Relaxed structures from a DFT study of interstitial F at the perfect screw dislocation in Ge (Fd-3m)

They can include metastable forms and reference structures, such as a clean host or a free molecule. Learned potentials proposed many of the starting structures, and made any amorphous part.

The defect in the dipole's cell (FGe576, charge -1), relaxed in r2SCAN:
577
Lattice="21.2816 -19.7002 2.0054 20.7081 19.7002 -2.014 0 0 16.0607" pbc="T T T"
Ge 30.173 10.249 -1.003
Ge 27.838 9.477 -0.773
Ge 13.868 6.904 -0.66
Ge 13.871 9.362 -0.726
Ge 25.525 6.192 -0.561
Ge 16.188 10.207 -0.583
Ge 23.176 10.285 -0.567
Ge 25.487 13.59 -0.606
Ge 18.555 6.138 -0.488
Ge 20.869 6.982 -0.478
Ge 20.857 9.443 -0.522
Ge 16.185 12.668 -0.549
Ge 23.166 12.747 -0.514
Ge 18.5 13.509 -0.471
Ge 18.587 3.68 -0.343
Ge 18.473 15.968 -0.334
Ge 20.78 16.822 -0.311
Ge 20.718 19.278 -0.054
Ge 14.19 -0.475 0.048
Ge 16.447 0.379 -0.034
Ge 40.813 0.405 0.005
Ge 5.837 0.471 0.084
Ge 30.087 0.553 0.311
Ge 25.756 -3.66 0.409
Ge 14.115 -2.939 0.372
Ge 5.715 2.92 0.372
Ge 36.07 3.617 0.395
Ge 33.752 2.753 0.523
Ge 28.074 -2.812 0.555
Ge 8.048 3.67 0.628
Ge 11.826 -6.297 0.747
Ge 11.836 -3.877 0.667
Ge 8.046 6.149 0.732
Ge 30.463 -6.973 0.871
Ge 31.346 6.975 0.884
Ge 10.361 9.418 1.011
Ge 31.356 9.434 0.956
Ge 9.472 -6.99 1.084
Ge 10.361 6.951 1.091
Ge 32.785 -6.191 1.24
Ge 28.994 6.271 1.218
Ge 12.701 10.182 1.242
Ge 32.782 -3.722 1.349
Ge 28.986 3.85 1.277
Ge 26.677 10.29 1.286
Ge 26.674 12.758 1.348
Ge 7.064 -2.776 1.439
Ge 12.754 2.798 1.404
Ge 15.052 6.105 1.397
Ge 17.362 9.402 1.442
Ge 24.35 9.471 1.423
Ge 15.072 3.644 1.549
Ge 22.042 6.168 1.538
Ge 17.371 6.942 1.492
Ge 24.358 7.011 1.456
Ge 19.679 10.244 1.485
Ge 19.667 12.703 1.53
Ge 15.013 13.481 1.45
Ge 21.982 13.546 1.519
Ge 4.749 -3.642 1.563
Ge 35.107 -2.942 1.593
Ge 26.708 2.924 1.593
Ge 10.754 -0.568 1.673
Ge 19.761 2.858 1.701
Ge 22.067 3.708 1.676
Ge 21.948 16.004 1.665
Ge 34.993 -0.49 1.886
Ge 26.634 0.457 1.909
Ge 17.541 -0.454 2.035
Ge 24.376 -0.397 1.993
Ge 2.292 0.439 1.989
Ge 12.971 0.369 1.963
Ge 19.841 0.403 1.98
Ge 37.308 0.372 1.992
Ge 6.973 -0.341 2.115
Ge 20.041 -16.839 2.274
Ge 22.346 -15.984 2.296
Ge 22.237 -3.698 2.303
Ge 17.595 -2.911 2.277
Ge 24.543 -2.843 2.346
Ge 22.322 -13.525 2.433
Ge 19.955 -7.001 2.438
Ge 22.27 -6.156 2.448
Ge 15.288 -3.755 2.382
Ge 37.256 2.823 2.353
Ge 4.545 3.741 2.387
Ge 17.655 -12.768 2.476
Ge 24.636 -12.684 2.51
Ge 17.648 -10.306 2.527
Ge 24.635 -10.223 2.544
Ge 19.965 -9.461 2.483
Ge 15.301 -6.212 2.522
Ge 15.335 -13.612 2.566
Ge 26.957 -6.92 2.62
Ge 10.625 -2.894 2.613
Ge 12.984 -9.498 2.736
Ge 26.952 -9.379 2.685
Ge 12.988 -7.047 2.741
Ge 29.311 -3.651 2.693
Ge 32.539 3.634 2.66
Ge 29.296 -6.125 2.814
Ge 9.201 3.006 2.762
Ge 32.541 6.105 2.805
Ge 30.093 0.594 2.932
Ge 9.103 0.596 3.047
Ge 30.173 10.268 3.02
Ge 33.985 -7.068 3.243
Ge 8.299 -6.131 3.163
Ge 30.183 3.006 3.21
Ge 11.55 6.113 3.17
Ge 8.315 -3.656 3.283
Ge 11.553 3.642 3.314
Ge 27.844 7.022 3.286
Ge 13.867 9.39 3.301
Ge 27.842 9.481 3.274
Ge 31.624 -2.896 3.364
Ge 13.876 6.926 3.365
Ge 16.191 10.213 3.434
Ge 23.172 10.278 3.446
Ge 25.482 13.579 3.395
Ge 18.546 6.13 3.525
Ge 25.522 6.2 3.462
Ge 20.863 6.976 3.533
Ge 20.853 9.436 3.49
Ge 16.181 12.671 3.47
Ge 23.164 12.738 3.498
Ge 18.496 13.516 3.547
Ge 36.28 -3.76 3.596
Ge 3.544 -2.837 3.632
Ge 16.263 2.817 3.617
Ge 25.537 3.742 3.591
Ge 38.588 -2.914 3.699
Ge 23.233 2.894 3.709
Ge 18.575 3.67 3.668
Ge 18.469 15.976 3.688
Ge 20.775 16.826 3.71
Ge 38.537 -0.455 3.943
Ge 27.965 -0.341 3.865
Ge 3.379 -0.393 3.985
Ge 21.002 -0.421 4.02
Ge 16.308 0.371 3.987
Ge 23.283 0.439 3.987
Ge 33.967 0.368 4.018
Ge 40.837 0.401 3.993
Ge 20.694 19.28 3.991
Ge 13.99 -0.491 4.098
Ge 5.637 0.459 4.066
Ge 23.522 -16.808 4.276
Ge 18.862 -16.029 4.318
Ge 18.764 -3.732 4.302
Ge 21.069 -2.877 4.278
Ge 31.749 -0.57 4.305
Ge 18.789 -6.191 4.439
Ge 25.745 -3.639 4.421
Ge 14.112 -2.939 4.387
Ge 5.714 2.922 4.389
Ge 36.064 3.641 4.427
Ge 18.833 -13.568 4.461
Ge 25.808 -13.502 4.52
Ge 21.15 -12.721 4.451
Ge 21.142 -10.26 4.493
Ge 23.461 -9.416 4.536
Ge 16.475 -7.031 4.517
Ge 23.454 -6.954 4.483
Ge 28.062 -2.777 4.542
Ge 14.163 -12.792 4.623
Ge 16.478 -9.491 4.551
Ge 25.774 -6.107 4.58
Ge 11.779 -3.689 4.643
Ge 33.743 2.798 4.573
Ge 28.129 -12.686 4.694
Ge 14.163 -10.336 4.692
Ge 28.13 -10.229 4.709
Ge 11.78 -6.168 4.749
Ge 7.992 3.86 4.684
Ge 8.002 6.279 4.763
Ge 30.467 -6.984 4.894
Ge 31.355 6.947 4.884
Ge 30.459 -9.446 4.965
Ge 10.365 9.429 5.027
Ge 31.354 9.414 4.962
Ge 9.465 -6.967 5.112
Ge 10.357 6.968 5.099
Ge 32.824 -6.3 5.23
Ge 29.038 6.151 5.242
Ge 32.827 -3.879 5.313
Ge 29.045 3.672 5.342
Ge 12.696 10.207 5.281
Ge 26.657 10.319 5.299
Ge 7.074 -2.817 5.42
Ge 15.051 6.088 5.413
Ge 24.343 9.472 5.44
Ge 26.655 12.774 5.368
Ge 12.764 2.759 5.452
Ge 17.371 6.936 5.509
Ge 24.348 7.012 5.474
Ge 17.363 9.398 5.457
Ge 19.682 10.242 5.499
Ge 19.673 12.703 5.542
Ge 15.014 13.484 5.472
Ge 21.989 13.549 5.532
Ge 4.755 -3.661 5.564
Ge 35.108 -2.942 5.606
Ge 26.71 2.922 5.603
Ge 15.081 3.621 5.57
Ge 22.033 6.172 5.552
Ge 9.072 0.55 5.689
Ge 19.751 2.859 5.713
Ge 22.056 3.714 5.689
Ge 21.96 16.01 5.676
Ge 35.179 -0.477 5.936
Ge 26.823 0.471 5.889
Ge 17.534 -0.458 6
Ge 6.857 -0.388 5.979
Ge 24.506 -0.388 5.999
Ge 19.815 0.403 5.968
Ge 37.439 0.373 6.012
Ge 12.854 0.325 6.128
Ge 2.287 0.436 6.057
Ge 20.046 -16.845 6.284
Ge 22.352 -15.995 6.307
Ge 22.248 -3.688 6.322
Ge 17.587 -2.912 6.283
Ge 22.328 -13.534 6.446
Ge 15.282 -3.762 6.401
Ge 24.56 -2.835 6.374
Ge 37.273 2.818 6.361
Ge 4.542 3.74 6.399
Ge 17.656 -12.758 6.494
Ge 24.642 -12.691 6.524
Ge 17.65 -10.297 6.545
Ge 19.968 -9.454 6.502
Ge 19.96 -6.995 6.458
Ge 15.3 -6.22 6.529
Ge 22.276 -6.149 6.466
Ge 15.337 -13.598 6.596
Ge 24.634 -10.232 6.558
Ge 26.952 -6.949 6.628
Ge 9.202 2.874 6.629
Ge 12.977 -9.5 6.719
Ge 26.959 -9.416 6.693
Ge 12.978 -7.039 6.704
Ge 29.272 -3.658 6.681
Ge 32.506 3.631 6.714
Ge 29.275 -6.13 6.824
Ge 10.627 -3.021 6.777
Ge 32.521 6.108 6.833
Ge 31.717 -0.624 6.941
Ge 30.172 10.25 7.028
Ge 10.726 -0.612 7.062
Ge 8.277 -6.125 7.19
Ge 31.626 -3.034 7.243
Ge 11.53 6.109 7.178
Ge 27.833 7.035 7.248
Ge 33.976 -7.037 7.302
Ge 8.275 -3.656 7.332
Ge 11.512 3.636 7.298
Ge 13.872 9.362 7.308
Ge 27.835 9.483 7.255
Ge 30.189 2.879 7.371
Ge 13.868 6.904 7.372
Ge 16.189 10.207 7.449
Ge 25.486 13.592 7.425
Ge 18.555 6.138 7.544
Ge 25.522 6.195 7.468
Ge 20.857 9.443 7.509
Ge 23.175 10.286 7.465
Ge 16.185 12.668 7.484
Ge 23.166 12.748 7.518
Ge 36.274 -3.759 7.611
Ge 3.565 -2.841 7.638
Ge 16.282 2.825 7.645
Ge 25.535 3.738 7.608
Ge 20.869 6.983 7.554
Ge 18.5 13.509 7.56
Ge 38.579 -2.91 7.724
Ge 23.227 2.893 7.712
Ge 18.587 3.68 7.689
Ge 18.473 15.968 7.699
Ge 20.78 16.822 7.719
Ge 33.841 0.318 7.89
Ge 38.526 -0.456 8.01
Ge 3.519 -0.392 8.008
Ge 20.978 -0.421 8.008
Ge 27.839 -0.392 8.017
Ge 16.448 0.379 7.998
Ge 23.276 0.436 7.953
Ge 40.809 0.403 8.035
Ge 20.716 19.278 7.976
Ge 14.19 -0.475 8.079
Ge 5.838 0.472 8.115
Ge 23.517 -16.806 8.301
Ge 18.87 -16.024 8.328
Ge 18.757 -3.727 8.314
Ge 21.062 -2.876 8.289
Ge 30.054 0.546 8.293
Ge 25.755 -3.662 8.44
Ge 14.115 -2.939 8.403
Ge 5.715 2.921 8.403
Ge 36.067 3.619 8.43
Ge 18.839 -13.566 8.473
Ge 25.811 -13.502 8.544
Ge 21.153 -12.721 8.461
Ge 21.144 -10.263 8.506
Ge 23.46 -9.42 8.549
Ge 16.466 -7.032 8.534
Ge 23.453 -6.961 8.498
Ge 18.781 -6.187 8.453
Ge 14.146 -12.779 8.645
Ge 16.472 -9.492 8.568
Ge 25.772 -6.124 8.594
Ge 28.074 -2.819 8.596
Ge 33.75 2.755 8.567
Ge 14.144 -10.31 8.706
Ge 11.836 -3.877 8.697
Ge 8.048 3.671 8.658
Ge 28.123 -12.664 8.761
Ge 28.127 -10.211 8.755
Ge 11.826 -6.297 8.777
Ge 8.047 6.151 8.762
Ge 30.462 -6.97 8.904
Ge 31.35 6.968 8.913
Ge 30.463 -9.436 8.981
Ge 10.36 9.422 9.041
Ge 31.358 9.429 8.983
Ge 9.472 -6.989 9.114
Ge 10.361 6.955 9.121
Ge 28.994 6.281 9.239
Ge 32.779 -6.173 9.256
Ge 28.991 3.865 9.321
Ge 12.697 10.196 9.268
Ge 26.677 10.291 9.317
Ge 32.755 -3.701 9.393
Ge 12.753 2.798 9.435
Ge 15.051 6.107 9.429
Ge 26.674 12.758 9.378
Ge 7.063 -2.775 9.47
Ge 17.371 6.943 9.524
Ge 24.36 7.011 9.489
Ge 17.362 9.402 9.473
Ge 24.35 9.471 9.454
Ge 19.679 10.244 9.516
Ge 15.01 13.487 9.479
Ge 4.748 -3.64 9.594
Ge 35.093 -2.95 9.622
Ge 26.711 2.923 9.614
Ge 15.072 3.645 9.581
Ge 22.043 6.168 9.569
Ge 19.667 12.703 9.562
Ge 21.981 13.546 9.551
Ge 10.754 -0.568 9.704
Ge 19.762 2.858 9.733
Ge 22.069 3.708 9.708
Ge 21.947 16.004 9.696
Ge 34.969 -0.5 9.927
Ge 26.629 0.458 9.936
Ge 24.373 -0.397 10.019
Ge 2.29 0.438 10.018
Ge 12.971 0.37 9.994
Ge 19.843 0.403 10.013
Ge 37.29 0.371 10.02
Ge 17.542 -0.454 10.067
Ge 6.973 -0.34 10.146
Ge 20.043 -16.841 10.302
Ge 22.347 -15.985 10.324
Ge 22.239 -3.698 10.333
Ge 17.596 -2.911 10.308
Ge 15.288 -3.756 10.412
Ge 24.545 -2.843 10.377
Ge 37.261 2.824 10.383
Ge 4.544 3.741 10.416
Ge 22.322 -13.526 10.462
Ge 17.654 -12.768 10.506
Ge 24.636 -12.685 10.539
Ge 19.965 -9.462 10.513
Ge 19.955 -7.002 10.468
Ge 22.27 -6.156 10.478
Ge 15.333 -13.611 10.6
Ge 17.647 -10.306 10.558
Ge 24.636 -10.224 10.573
Ge 26.961 -6.919 10.649
Ge 15.301 -6.213 10.553
Ge 10.625 -2.893 10.644
Ge 26.951 -9.377 10.715
Ge 29.355 -3.636 10.718
Ge 32.535 3.627 10.706
Ge 12.984 -9.498 10.766
Ge 12.988 -7.048 10.771
Ge 29.295 -6.11 10.843
Ge 9.201 3.007 10.793
Ge 32.541 6.098 10.838
Ge 30.095 0.579 10.901
Ge 30.176 10.264 11.05
Ge 9.103 0.597 11.077
Ge 8.299 -6.131 11.194
Ge 30.179 2.983 11.237
Ge 11.549 6.115 11.2
Ge 33.978 -7.051 11.267
Ge 8.315 -3.656 11.313
Ge 11.552 3.644 11.344
Ge 27.85 7.019 11.318
Ge 13.864 9.398 11.329
Ge 27.844 9.478 11.302
Ge 31.635 -2.742 11.367
Ge 13.874 6.933 11.394
Ge 25.483 13.577 11.427
Ge 25.528 6.198 11.492
Ge 20.854 9.435 11.521
Ge 16.189 10.216 11.465
Ge 23.173 10.277 11.478
Ge 16.178 12.675 11.498
Ge 23.164 12.737 11.528
Ge 36.274 -3.754 11.628
Ge 16.264 2.817 11.648
Ge 25.547 3.74 11.622
Ge 18.547 6.13 11.556
Ge 20.864 6.976 11.564
Ge 18.493 13.517 11.577
Ge 38.583 -2.912 11.729
Ge 3.543 -2.837 11.663
Ge 23.241 2.894 11.738
Ge 18.576 3.67 11.699
Ge 18.467 15.978 11.717
Ge 20.773 16.826 11.74
Ge 27.975 -0.344 11.879
Ge 38.529 -0.453 11.97
Ge 3.378 -0.393 12.015
Ge 16.31 0.371 12.019
Ge 23.293 0.439 12.021
Ge 40.832 0.401 12.021
Ge 20.692 19.281 12.019
Ge 13.99 -0.49 12.129
Ge 21.009 -0.42 12.052
Ge 33.978 0.4 12.052
Ge 5.636 0.459 12.097
Ge 23.522 -16.808 12.305
Ge 18.865 -16.03 12.343
Ge 18.766 -3.731 12.332
Ge 21.072 -2.876 12.308
Ge 14.113 -2.939 12.417
Ge 5.713 2.922 12.42
Ge 36.077 3.663 12.445
Ge 18.834 -13.568 12.491
Ge 25.809 -13.502 12.55
Ge 21.15 -12.721 12.48
Ge 21.142 -10.26 12.523
Ge 16.476 -7.03 12.547
Ge 23.455 -6.954 12.512
Ge 18.79 -6.189 12.47
Ge 25.753 -3.641 12.45
Ge 31.713 -0.326 12.499
Ge 16.478 -9.49 12.582
Ge 23.461 -9.417 12.565
Ge 25.774 -6.109 12.608
Ge 28.071 -2.782 12.555
Ge 33.767 2.828 12.618
Ge 14.161 -12.79 12.657
Ge 28.13 -12.685 12.724
Ge 14.163 -10.335 12.722
Ge 28.132 -10.227 12.738
Ge 11.78 -3.689 12.673
Ge 7.991 3.86 12.714
Ge 11.781 -6.168 12.779
Ge 8.002 6.28 12.793
Ge 30.471 -6.976 12.917
Ge 31.359 6.945 12.921
Ge 30.46 -9.438 12.994
Ge 31.356 9.411 12.992
Ge 9.466 -6.97 13.141
Ge 10.357 6.971 13.129
Ge 10.365 9.432 13.055
Ge 32.822 -6.267 13.252
Ge 32.806 -3.841 13.295
Ge 29.041 6.141 13.274
Ge 12.694 10.217 13.31
Ge 26.66 10.313 13.33
F 31.379 1.511 13.364
Ge 29.056 3.664 13.375
Ge 15.05 6.09 13.441
Ge 26.657 12.769 13.398
Ge 7.074 -2.817 13.451
Ge 12.764 2.76 13.481
Ge 17.37 6.936 13.539
Ge 24.351 7.01 13.504
Ge 17.362 9.399 13.487
Ge 24.345 9.47 13.47
Ge 19.682 10.242 13.529
Ge 15.012 13.488 13.502
Ge 4.754 -3.662 13.595
Ge 35.093 -2.934 13.634
Ge 26.722 2.925 13.637
Ge 15.081 3.623 13.599
Ge 22.036 6.171 13.582
Ge 19.672 12.703 13.572
Ge 21.989 13.549 13.562
Ge 9.072 0.55 13.718
Ge 19.755 2.859 13.743
Ge 22.061 3.712 13.718
Ge 21.959 16.01 13.705
Ge 26.851 0.474 13.917
Ge 17.537 -0.457 14.031
Ge 35.182 -0.47 13.96
Ge 6.856 -0.389 14.009
Ge 24.528 -0.385 14.032
Ge 19.819 0.403 13.999
Ge 37.44 0.379 14.043
Ge 2.286 0.436 14.086
Ge 12.853 0.325 14.157
Ge 20.046 -16.844 14.313
Ge 22.352 -15.995 14.336
Ge 17.588 -2.911 14.313
Ge 15.283 -3.761 14.431
Ge 22.254 -3.685 14.351
Ge 24.567 -2.833 14.401
Ge 37.277 2.826 14.381
Ge 4.54 3.74 14.43
Ge 22.327 -13.535 14.476
Ge 17.665 -12.746 14.524
Ge 19.973 -9.448 14.531
Ge 19.964 -6.99 14.488
Ge 22.28 -6.145 14.496
Ge 15.351 -13.583 14.626
Ge 24.641 -12.693 14.554
Ge 17.656 -10.288 14.575
Ge 24.632 -10.234 14.588
Ge 15.301 -6.219 14.559
Ge 12.978 -9.498 14.749
Ge 26.957 -9.42 14.722
Ge 12.979 -7.038 14.735
Ge 26.949 -6.955 14.656
Ge 29.268 -3.67 14.708
Ge 9.202 2.874 14.659
Ge 32.524 3.66 14.738
Ge 29.271 -6.138 14.85
Ge 10.627 -3.022 14.807
Ge 32.534 6.125 14.875
Ge 31.727 -0.692 15.066
Ge 10.725 -0.613 15.092
Ge 8.278 -6.128 15.219
Ge 11.529 6.109 15.207
Ge 33.972 -7.025 15.323
Ge 31.627 -3.086 15.282
Ge 11.512 3.636 15.328
Ge 27.838 7.026 15.282
Ge 8.276 -3.659 15.362
Ge 30.223 2.877 15.399
Ge 36.271 -3.754 15.633
Ge 25.539 3.734 15.639
Ge 3.565 -2.841 15.668
Ge 16.282 2.825 15.674
Ge 23.23 2.893 15.744
Ge 38.577 -2.908 15.753
Ge 33.848 0.309 15.926
Ge 38.532 -0.454 16.037
Ge 3.519 -0.393 16.037
Ge 20.984 -0.42 16.038
Ge 23.286 0.435 15.982
Ge 27.869 -0.38 16.062
Ge 23.515 -16.806 16.332
Ge 18.759 -3.724 16.344
Ge 21.065 -2.874 16.318
Ge 18.873 -16.021 16.358
Ge 18.842 -13.563 16.503
Ge 21.155 -12.719 16.492
Ge 21.145 -10.261 16.537
Ge 23.454 -6.959 16.529
Ge 18.784 -6.184 16.483
Ge 25.81 -13.502 16.574
Ge 16.477 -9.484 16.598
Ge 23.462 -9.419 16.579
Ge 16.469 -7.026 16.564
Ge 25.774 -6.123 16.622
Ge 14.155 -12.765 16.674
Ge 14.151 -10.3 16.736
Ge 28.123 -12.665 16.792
Ge 28.126 -10.212 16.785
Ge 30.463 -9.439 17.012
